Computed values

HSE06 gives a neutral Hg-on-Ba antisite in RbBaHgBi (F-43m) (32-atom cell, from the pure elements) (remark: doubtful: it includes the strain energy of another functional's geometry) an E_f of 2.52 eV.
r²SCAN-L predicts that Ca2Ni4AlGa3 (No. 21) has a mean density of states in a window of roughly ±0.4 eV centred on E_F of 0.586 states/eV per atom.
SevenNet-0 (machine-learned potential) predicts that Sr3Sn2GeF18 (No. 71) has a cell volume per atom of 20.6 Å3/atom.
HSE06 predicts that the (010) surface of Pb5SSe2Te2 (C2/m) (4.4 Å film) has a calculated E_gap of 1.89 eV.
r²SCAN gives a neutral Fe-on-Rh antisite (site 2 of 5) in CrFeRh14 (P4/mmm) (32-atom cell, from the pure elements) an E_f of -0.41 eV.
HSE06 gives the (110) face of MgPtCuIn (No. 216) (9.0 Å thick film) (remark: doubtful) an electron work function of 4.08 eV.
r²SCAN+rVV10 predicts that TaPtSSe3 (No. 156) has a mean density of states in a window of roughly ±0.4 eV centred on E_F of 0.306 states/eV per atom.
HSE06 predicts that the (11-20) face of NaLuPo2 (No. 166) (4.4 Å thick film) has an electron affinity of 3.14 eV.